Simulation summary

vdW-DF3-opt2 run on CrTa9Nb2S6 in Pma2, no. 28 finished: theoretical density = 11.17 g cm⁻³, ΔE vs. competing phases = 85 meV atom⁻¹, density of states at the Fermi energy = 0.64 per eV per atom
DFT-PBEsol run on HfIr12In3B2 in P-4m2, compare: mixture finished: volume calculated with the PBEsol functional = 14.40 Å³ per atom, E_form at the PBEsol level = -0.288 eV atom⁻¹
r²SCAN+rVV10 run on VBi3 (001) in Pnma, no. 62 (remark: perhaps lowered by a distortion) finished: surface energy = 0.48 J/m²
DFT (r2SCAN) run on SrW5Si3 in Pmma, no. 51 finished: theoretical density = 11.27 g cm⁻³, ΔE vs. competing phases = 62 meV atom⁻¹, cohesive energy E_c = 6.35 eV atom⁻¹, density of states at the Fermi energy = 0.33 per eV per atom